Calculated properties

DFT (r2SCAN) predicts that a Sn-on-Al substitution (Sn_Al) (site 2 of 3) in Al4Ag3AuSr2 (C222) (1 in every 12 substituted) has a density of electronic states g(E) within roughly 0.4 eV on either side of the Fermi level of 0.426 states/eV per atom.